Simulation summary

## amorphous SiO2 with 4.1 OH groups/nm², C atom (in C3H7ClSi; bonded to 2 H, C and Si) of the adsorbed product of the step O-H* + O-Si(nPr)Cl2* → (O)2Si(nPr)Cl* + HCl (earlier: Si(nPr)Cl3 binds at O-H and loses Cl as HCl), adsorbed at an areal density of 0.69/nm²
r2SCAN+rVV10 results
remark: one small patch, and a learned potential made the glass; the surface is metastable, as it has a lower form; the product may have lower forms
r(C-H): 1.10 Å
bond length d(C-C): 1.54 Å
r(C-Si): 1.84 Å
perpendicular height above the outermost heavy atom of the adsorbate-free substrate: 2.1 Å